First-principles data

Compound & Space group & Method & Result \\
\hline
CdPtRb$_{2}$ & P$\bar{3}$m1 & DFT-r2SCAN & cell volume per atom 38.3 Å^3/atom \\
PdMg$_{3}$ & P6$_{3}$/mmc & DFT-r2SCAN & flat-surface solar absorptance 23 %; −ε′/ε″ (532 nm) 0.91; spectral reflectance at 532 nm 63 %; visible light transmittance of a film 10 nm thick 38 % \\
LuRb$_{2}$CsF$_{6}$ & Pc & DFT-r2SCAN & bulk modulus B 32 GPa; rigidity modulus 10 GPa; E-modulus 28 GPa \\
Cs6CdC48 & P2/m & DFT-PBEsol & cell volume per atom 14.0 Å^3/atom \\